Simulation summary

crystal, case, functional, remark, core-level Hf 4f7/2 binding-energy shift (relative to Hf bonded to 4 Cl in gaseous HfCl4) [eV]
"amorphous Si3N4 (F: 4.3 nm⁻², NH: 4.3 nm⁻²)", "Hf atom (bonded to 4 Cl, and to N of the surface) of intact adsorbed HfCl4, coverage 0.86 per nm²", PBEsol ΔSCF on r2SCAN+rVV10 geometries, "not checked against measurements; one small patch, and a learned potential made the glass; the surface is metastable, as it has a lower form; less sure for a transition metal in a compound", -2.00